Computed values

According to r2SCAN+rVV10, NbNiTe2 (space group P21/c) has an unsigned quadrupole coupling constant (QCC) of Nb of 49.0 MHz and a highest pure quadrupole resonance frequency of niobium of 8.13 MHz.

According to r2SCAN, ZrCoAu intermetallic (space group Cmcm) has an unsigned quadrupole coupling constant (QCC) of Co of 48.3 MHz and a highest pure quadrupole resonance frequency of cobalt of 10.2 MHz.

At the r2SCAN+rVV10 level, the potassium copper uranium telluride KCuUTe3 (space group Cmcm) shows an unsigned quadrupole coupling constant (QCC) of Cu of 2.20 MHz and a highest pure quadrupole resonance frequency of copper of 1.11 MHz.

At the r2SCAN level, Zr2Se2S (space group C2/c) shows an unsigned quadrupole coupling constant (QCC) of S of 1.96 MHz and a highest pure quadrupole resonance frequency of sulfur of 0.986 MHz.

At the r2SCAN level, NbFe9Al2 intermetallic (space group P4/mmm) shows an unsigned quadrupole coupling constant (QCC) of Al of 0.388 MHz and a highest pure quadrupole resonance frequency of aluminum of 0.117 MHz.

According to r2SCAN, the lanthanum nickel germanide La2Ni2Ge (space group C2/c) has an unsigned quadrupole coupling constant (QCC) of Ni of 36.0 MHz, a highest pure quadrupole resonance frequency of nickel of 18.3 MHz, a main component V_zz of the EFG tensor at Ge of 4.34 ×10²¹ V/m², an EFG asymmetry (Ge) of 0.26, an unsigned quadrupole coupling constant (QCC) of Ge of 20.6 MHz and a highest pure quadrupole resonance frequency of germanium of 3.41 MHz.

At the r2SCAN level, Mg2Pd2Au intermetallic (space group C2/m) shows an unsigned quadrupole coupling constant (QCC) of Pd of 33.3 MHz and a highest pure quadrupole resonance frequency of palladium of 9.14 MHz.

According to r2SCAN, Ca2MnPd4As3 (space group P-4m2) has an unsigned quadrupole coupling constant (QCC) of Mn of 8.51 MHz and a highest pure quadrupole resonance frequency of manganese of 2.55 MHz.

At the r2SCAN level, Nb3Zn2N (space group P4132) shows an unsigned quadrupole coupling constant (QCC) of Zn of 8.40 MHz, a highest pure quadrupole resonance frequency of zinc of 2.52 MHz, a main component V_zz of the EFG tensor at N of -0.47 ×10²¹ V/m², an EFG asymmetry (N) of 0.00, an unsigned quadrupole coupling constant (QCC) of N of 0.232 MHz and a highest pure quadrupole resonance frequency of nitrogen of 0.174 MHz.

According to r2SCAN, Na2ZnCl2F2 (space group C2/m) has an unsigned quadrupole coupling constant (QCC) of Zn of 24.3 MHz, a highest pure quadrupole resonance frequency of zinc of 7.28 MHz, a main component V_zz of the EFG tensor at Cl of -6.21 ×10²¹ V/m², an EFG asymmetry (Cl) of 0.17, an unsigned quadrupole coupling constant (QCC) of Cl of 12.3 MHz and a highest pure quadrupole resonance frequency of chlorine of 6.16 MHz.

At the r2SCAN level, RbAlSi (space group P4/nmm) shows an unsigned quadrupole coupling constant (QCC) of Al of 1.47 MHz, a highest pure quadrupole resonance frequency of aluminum of 0.441 MHz, a main component V_zz of the EFG tensor at Si of -1.15 ×10²¹ V/m² and an EFG asymmetry (Si) of 0.00.

According to r2SCAN, Ta2NbFe3 (space group P4/mmm) has an unsigned quadrupole coupling constant (QCC) of Nb of 3.78 MHz and a highest pure quadrupole resonance frequency of niobium of 0.630 MHz.

According to r2SCAN+U, Ca2Cu(PO4)2 (space group P-1) has an unsigned quadrupole coupling constant (QCC) of Cu of 57.2 MHz, a highest pure quadrupole resonance frequency of copper of 28.7 MHz, a main component V_zz of the EFG tensor at P of 0.96 ×10²¹ V/m² and an EFG asymmetry (P) of 0.33.

At the r2SCAN level, the calcium palladium gallium germanide Ca2Pd3Ga4Ge (space group P-4m2) shows an unsigned quadrupole coupling constant (QCC) of Ge of 33.9 MHz and a highest pure quadrupole resonance frequency of germanium of 5.64 MHz.

At the r2SCAN level, IrIn2Ga (space group I41/amd) shows an unsigned quadrupole coupling constant (QCC) of Ga of 113 MHz and a highest pure quadrupole resonance frequency of gallium of 56.6 MHz.

According to r2SCAN+U, the sodium vanadium chloride NaV2Cl6 (space group C2/m) has an unsigned quadrupole coupling constant (QCC) of V of 4.32 MHz and a highest pure quadrupole resonance frequency of vanadium of 0.845 MHz.